DFT results

Pt5NiGe3 (Amm2), at 9 GPa
functional: r²SCAN
longest Ge–neighbour distance in the first coordination sphere: 2.894 Å
volume change: -4.194 %